α-cristobalite germanium oxide by BEEF-vdW → VRH shear modulus G 25.55 GPa, VRH-averaged elastic modulus E 57.50 GPa, single-crystal elastic constant C11 63.93 GPa, single-crystal elastic constant C12 5.48 GPa, single-crystal elastic constant C13 14.79 GPa [measured: GeO2 (amorphous): shear modulus 18 GPa; GeO2 (amorphous, vitreous): Young's modulus 43.3 GPa (298 K)]